Simulation summary

We ran r²SCAN on intermetallic Fe5Pd (P6/mmm) and found that its net moment is 2.36 μB per atom. When strontium ruthenium oxide (Sr2Ru3O10) (P1) is calculated with r²SCAN (remark: the magnetic order is undecided), the net moment is 0.13 μB per atom. When Pd5Pb (P-3m1) is calculated with r²SCAN, the net moment is 0.00 μB per atom. We ran r²SCAN on chromium monosilicide (P4/nmm) and found that its net moment is 0.00 μB per atom.